Computed values

compound	system	theory	remark	enthalpy change at 298 K from the separated reactants to the singlet activated complex of step 2 of 2 [kJ/mol]
the gas-phase reaction Ti(N(CH3)2)4 + SiH3NHSiH3 → Ti(N(SiH3)2)(N(CH3)2)3 + HN(CH3)2	second reactant: a molecular model of an imide bridge; surface modeled: silicon nitride	r2SCAN-D4//ωB97X-D3(BJ)	not checked against measurements; one step's saddle wasn't found in DFT	21.9